DFT results

An In-on-Ge substitution in orthorhombic Pd2GeSi (No. 31) (25% In) was studied in PBEsol, where its density of states within about 0.4 eV of the Fermi level equals 0.263 states/eV per atom.
Sb substituting for Si in HfNi2Si2 (I4/mmm) (1 in 10) was studied in PBEsol, where its density of states within about 0.4 eV of the Fermi level equals 0.495 states/eV per atom.